Calculated properties

Formula  Space group  Case  Theory  Remark  Result
2H-molybdenum(IV) selenide  -  platinum substitutional on molybdenum (Pt_Mo)  HSE06  spin-orbit coupling matters here, and is left out; less sure for a partly filled d or f shell  (+/0) thermodynamic transition level above the valence band edge 0.14 eV; (+/0) thermodynamic transition level below the conduction band edge 1.27 eV; (0/−) thermodynamic transition level above the valence band edge 0.69 eV; (0/−) thermodynamic transition level below the conduction band edge 0.73 eV
silicon carbodiimide nitride  Aea2, orthorhombic  nickel interstitial (Niᵢ)  G0W0@r2SCAN + r2SCAN relaxation energies  a lower state may be missing; less sure for a partly filled d or f shell; a charge may not be stable; an unsure finite-size correction; the carriers may be the host's own; the host's gap may be too narrow; not converged with the cell's size; not checked against measurements  (2−/3−) thermodynamic transition level above the valence band edge 6.54 eV
stibnite Sb2S3  Pnma  interstitial Ru  HSE06  a lower state may be missing; less sure for a partly filled d or f shell; a charge may not be stable; an unsure finite-size correction; this method missed its lab check  (6+/3+) thermodynamic transition level above the valence band edge 0.16 eV; (6+/3+) thermodynamic transition level below the conduction band edge 1.68 eV
monoclinic gallium sesquioxide  -  titanium substitutional on gallium next to a gallium-site vacancy (Ti_Ga–V_Ga), most favourable atomic arrangement for each defect charge  HSE06  the spin is unsure; not checked against measurements  (+/0) thermodynamic transition level above the valence band edge 0.66 eV; pressure coefficient of the energy separation from the VBM up to the (+1/0) level -23 meV/GPa; pressure coefficient of the (+1/0) transition level relative to the conduction band, as depth below the CBM 69 meV/GPa
monoclinic zirconium(IV) oxide  P2₁/c, monoclinic  carbon substitutional on oxygen (C_O), 3-coordinate O site, mean O–Zr bond length 2.09 Å, spin-only moments 2 μB (charge +2) and 1 μB (charge +1), charge +2 in a higher-lying local minimum  HISS  one charge is never the lowest (negative U); this method missed its lab check  (2+/+) thermodynamic transition level above the valence band edge 3.40 eV; (2+/+) thermodynamic transition level below the conduction band edge 2.73 eV
alpha-aluminum(III) oxide  R3̄c, rhombohedral  carbon substitutional on aluminum next to an oxygen-site vacancy (C_Al–V_O), N↑ − N↓ equivalent to 2 μB at q = -1 and 1 μB at q = -2  HISS  the same atoms are lower as another defect; it has rearranged away from the named sites; this method missed its lab check  (−/2−) thermodynamic transition level above the valence band edge 5.30 eV; (−/2−) thermodynamic transition level below the conduction band edge 4.14 eV
polar orthorhombic hafnium(IV) oxide  Pca2₁, orthorhombic  nitrogen substitutional on oxygen (N_O), 3-coordinate O site, mean O–Hf bond length 2.10 Å, spin-only moments 1 μB (charge +2) and 0 μB (charge +1), charge +1 in a higher-lying local minimum  DD-r2SCAN  -  (2+/+) thermodynamic transition level above the valence band edge 2.54 eV; (2+/+) thermodynamic transition level below the conduction band edge 4.33 eV
rhombohedral dibismuth triselenide  -  zinc interstitial (Znᵢ)  HSE06 + a hydrogenic model with r2SCAN's band mass  a lower state may be missing; spin-orbit coupling matters here, and is left out; this method missed its lab check  (2+/+) thermodynamic transition level above the valence band edge 0.84 eV; (2+/+) thermodynamic transition level below the conduction band edge 0.00 eV; (+/0) thermodynamic transition level above the valence band edge 0.84 eV; (+/0) thermodynamic transition level below the conduction band edge 0.00 eV